Simulation summary

- Sc3GeS2 (P6322, no. 182): PBEsol modulus of rigidity (G) 60 GPa, E 149 GPa